Calculated properties

[r2SCAN on HSE06 geometries] 4H-silicon carbide, Si-site vanadium complexed with a C vacancy, 4H polytype, charge +1, spin 1, on the hexagonal site of C and the hexagonal site of Si, about C3v symmetry, nucleus: Si with 4 C at 1.88 to 1.91 Å, 5.23 Å from the atom with the most spin, mean of 6 alike (remark: rough, as it's sensitive to the k-mesh; the isotropic part lacks core polarization): ²⁹Si a_iso = -1.89 MHz, A_dip(²⁹Si) (A∥ = A_iso + 2A_dip) = -0.60 MHz